DFT results

## reaction Rh(EtCp)(CO)2* → Rh(cyclo[C(CHCH3)CHCHCHCH])(CO)2* + H* on Rh(111) precovered with 10.2 O per nm², A = 1.57 nm²
r²SCAN+rVV10//rev-vdW-DF2 results
remark: the same calculation in rev-vdW-DF2 missed its lab check on clean surfaces' barriers; the barrier may be far too high, as the path may not begin at the reactant's lowest pose; the slab's lower magnetic state isn't used
forward activation barrier from the adsorbed reactant: 1.42 eV
apparent activation barrier, referenced to the gas-phase reactant: -1.75 eV
E_TS(covered) − E_TS(clean), both relative to the gas phase: 1.65 eV

## germanium, (Oᵢ + Al_Ge) complex, at the measured lattice, charge -1, Cs symmetry, local vibrational mode: the 3rd highest of 4, mainly a stretch of Ge-Al
DFT (r2SCAN) results
remark: less sure, as it changed much with one k-point
fraction of the mode's kinetic energy localized on the defect's Al atom: 0.74
squared amplitude of the normalized mass-weighted eigenvector on a Ge atom 2.41 Å from the defect Al: 0.17
fraction of the mode's kinetic energy on a Ge atom 2.42 Å from the defect's Al atom (larger fraction of 2 such atoms): 0.03
lower of the kinetic energy distribution (KED) fractions for the 2 germanium atoms 2.42 Å from the defect's aluminum: 0.02
angle of the mode eigenvector to a ⟨111⟩ axis at the defect's aluminum atom: 4 °

## zinc telluride, N_Te center, charge -1, Td symmetry, local vibrational mode: the 2nd highest of 2, mostly of atoms other than the defect's N
RPBE at r²SCAN's lattice results
vibrational wavenumber in the harmonic approximation using a cell with 64 sites and a single k point: 229 cm^-1

## clean Ir(111), C atom (in C5H7CuO2; bonded to O and 2 C; one of 2 alike) of the adsorbed product of the step Cu(acac)2 → Cu(acac)* + acac*, surface coverage 0.98 nm⁻²
r²SCAN ΔSCF on r²SCAN+rVV10 geometries results
remark: its lab check passed, but had no case like this; the product may have lower forms; a charge-transfer final state, so the main line may lie higher
BE(C 1s) relative to the Fermi edge with single-line experimental calibration: 286.05 eV

## inward nitrogen diffusion at NiSi₂(111) (Si-terminated), 5.9 N/nm² adlayer (3/cell), weakest-bound atom, subsurface ≤ 2.58 Å deep → 2.58–5.16 Å deep, most stable site of each range, rest on the surface
rev-vdW-DF2 + harmonic transition-state theory results
remark: not checked against measurements; the layer reconstructs the surface, and other reconstructions may be lower; a whole plane shifted sideways, so it may depend on the slab's size
common logarithm of the first-order rate constant (s⁻¹) at 200 °C: -5.2
common logarithm of the first-order rate constant (s⁻¹) at 300 °C: -2.0
common logarithm of the first-order rate constant (s⁻¹) at 400 °C: 0.3

## stibnite Sb2S3 in Pnma, Sc on Sb's site, on the 4c site with 5 S neighbours at a mean 2.70 Å, with the pure elements as reservoirs
rev-vdW-DF2 with HSE06 band edges results
remark: not checked against measurements
defect formation energy at mid-gap: -3.66 eV
most stable charge state with the Fermi level at midgap: 0.00 e

## adsorbate-free Si(001)-(2x1), gain peak (mostly the symmetric Ge-H stretch of GeH2 bonded to Ge) in the infrared difference spectrum (after less before, reacting groups only, field normal to the surface, 20 cm-1 line width) of the step Ge2H6(g) → Ge2H5* + H* (at neighbouring atoms of two dimers in one row (bare Si and bare Ge)), simulation cell of 2.4 nm²
r²SCAN+rVV10 results
remark: the product may have lower forms
harmonic vibrational wavenumber ν̃: 2139 cm^-1

## CuAu-ordered Ga₀.₅Al₀.₅As in P4̄m2, Rh_Al center, chemically ordered alloy
hybrid DFT (HSE06) results
zero-phonon line for electron capture in charge state 0: 0.99 eV
relaxation energy for electron capture in charge state 0: 0.16 eV
⟨ħω⟩ (e⁻ capture, initial q = 0): 30 meV
lower limit of the Huang-Rhys parameter for electron capture at q = 0: 5.6
configuration-coordinate crossing-point barrier for electron capture by the 0 charge state: 1.04 eV
vertical emission energy for radiative electron capture by the 0 state: 0.83 eV

## gallium monophosphide, (v_Ga + Te_P) complex, charge +1, spin 3/2, about C3v symmetry, nucleus: P with 4 Ga at 2.35 to 2.38 Å, 6.68 Å from the atom with the most spin, mean of 3 alike
hybrid DFT (HSE06) results
remark: the ground state is unsure; the isotropic part lacks core polarization
A_iso(³¹P): 4.81 MHz
³¹P anisotropic hyperfine coupling constant b (A∥ = a + 2b): 1.57 MHz

## MgSiO₃ in the amorphous state, reaction Si-O + HCl → Si-Cl + H-O of one molecule with one Si-O bond, scission of one typical 1.73 Å bond, first shell of attacked Si: 4 O, of departing O: 2 Si + 1 Mg, O-centered angles involving this bond 120° and 132°
r²SCAN+rVV10 results
remark: this method missed its lab check on reaction energies; a learned potential made the glass; other bonds change too; the search is unsure in glasses with a metal; the molecule falls apart with no barrier
product-state energy with the free molecule plus empty glass as the zero of energy (negative = more stable): 0.82 eV

## amorphous ternary oxide containing indium and zinc in a mole ratio of 1 to 2, In atom (bonded to 5 O; 3.98 Å from the defect) at an O vacancy holding one H (charge +1; as H on metal; the missing O was bonded to 2 In and 2 Zn; nearest metals Zn at 1.9 Å, In at 2.0 Å, Zn at 2.3 Å, In at 2.4 Å and Zn at 3.3 Å)
DFT (r2SCAN) results
remark: such values missed their lab check, which had only other elements; a learned potential made the glass
¹¹⁵In quadrupole coupling C_Q (eQV_zz/h): 249 MHz
electric-field-gradient (EFG) asymmetry η: 0.38

## tetragonal tantalum monoarsenide in I4₁md, suspended (001)-oriented film, 0.59 nm in thickness,, 4-atomic-layer asymmetric slab, ordered F adsorption on the Ta-terminated top side at 8.4 × 10¹⁴ atoms/cm², 300 K, conduction along the low-conductance in-plane <100> axis
PBEsol + non-self-consistent spin-orbit coupling on rescaled r²SCAN geometries results
remark: not checked against measurements
G_ball/W: 3.91 G₀/nm
ballistic conductance per unit area: 0.520 ×10¹⁵ S/m²
area-normalized ballistic conductance relative to bulk: 15.8
bulk-normalized conductivity (CRTA, same τ as bulk): 13.2